Simulation summary

With DFT-LDA, we obtain for KRbPdH2 (Cmcm) (remark: doubtful: it includes the strain energy of another functional's geometry) a ΔE_mix vs. I4/mmm Rb2PdH2 and I4/mmm K2PdH2 of 4.684 meV atom⁻¹.